DFT results

* SnGeSSe3, sheet: WC (remark: doubtful) VBM depth below vacuum 5.90 eV